Computed values

1. amorphous-phase InGaZnO4, O atom (bonded to 2 Ga and 1 Zn at 1.85 to 1.93 Å), quenched, defect-free, sample ID 4: r2SCAN (remark: such values missed their lab check; a learned potential made the glass) ¹⁷O C_Q 3.15 MHz, EFG tensor asymmetry 0.20